According to DFT-PBE, a (0001)-oriented surface of MnNb2 [P-3m1] (14.2 Å thick) (remark: doubtful) has a γ_surf of 2.2 J/m^2.
At the SevenNet-0+D3(BJ) (machine-learned potential) level, a (11-20)-oriented surface of 2H delafossite InCuO2 (4.9 Å thick) shows a γ_surf of 1.0 J/m^2.
At the DFT (LDA) level, the (001) surface of FeSb2 [Pnnm] (7.8 Å film) (remark: doubtful: it includes the strain energy of another functional's geometry) shows a γ_surf of 1.4 J/m^2.
At the PET-MAD-S 1.6 (machine-learned potential) level, a (100)-oriented surface of ordered AlP0.5As0.5 [P-4m2] (9.9 Å thick) shows a γ_surf of 0.9 J/m^2.